Simulation summary

- Lu6CoRhNi4 in No. 139: HSE06 hybrid DFT (remark: doubtful: the cells may be in different spin or electronic states, so their differences needn't come from the stated change) enthalpy of mixing ΔH_mix from the P4/mmm end members Lu3RhNi2 and Lu3CoNi2 -11.69 meV/atom